formula	case	functional	remark	initial-state contribution to the Zr 3d5/2 core-level shift relative to Zr bonded to 4 Cl in gas-phase ZrCl4 [eV]
Si0.5Ge0.5(100)-(2×1), with one H on each dimer atom	Zr atom (bonded to 4 Cl and H) of intact adsorbed ZrCl4, coverage 0.82 per nm²	r2SCAN ΔSCF on r2SCAN+rVV10 geometries	not checked against measurements; one random arrangement of the alloy; less sure for a transition metal in a compound	-0.34